First-principles data

Task: estimate the DFT (PBEsol) result for AlB<sub>2</sub>P<sub>2</sub>As [P3m1].
Answer: elastic constant C33 278.8 GPa and elastic constant C44 31.41 GPa